TaNbIr2Sn2 [Pm] / r2SCAN / avg. Bader charge (Ta): 1.51 e / avg. Bader charge (Nb): 1.40 e / avg. Bader charge (Ir): -1.84 e / avg. Bader charge (Sn): 0.39 e
CuCoGaO₄ [#74] / r²SCAN+U / single-crystal elastic constant C11: 298 GPa / single-crystal elastic constant C12: 106 GPa / single-crystal elastic constant C13: 158 GPa / single-crystal elastic constant C22: 318 GPa / single-crystal elastic constant C23: 154 GPa / single-crystal elastic constant C33: 264 GPa